First-principles data

HSE06 hybrid DFT predicts that Ba2AuAs (Fm-3m, #225) has a calculated band gap of 0.94 eV.

r2SCAN meta-GGA gives In2Ga2PSb3 (Cm, #8) (at 4.5 gigapascals) a calculated smallest direct gap of 0.735 eV.